Simulation summary

Formula & Space group & System & Method & Remark & Result \\
\hline
monoclinic zirconium dioxide & - & strontium–nitrogen complex (Sr_Zr–N_O), charge +3, on the O site with 3 Zr at 2.05 to 2.16 Å, atom: Sr with 9 O at 2.20 to 3.12 Å and 1 N at 2.72 Å, part of the defect & PBEsol ΔSCF on r²SCAN geometries & such values missed their lab check, which had only other elements & core-level Sr 3d binding-energy shift (relative to Sr on Zr's site at charge -2) 2.72 eV \\
monoclinic HfO2 & P21/c & Sr on Hf's site next to Ti on Hf's site, charge -2, atom: Sr with 7 O at 2.28 to 2.50 Å, part of the defect & HSE06 ΔSCF on r²SCAN geometries & such values missed their lab check, which had only other elements & core-level Sr 3d binding-energy shift (relative to Sr on Hf's site at charge -2) 0.34 eV \\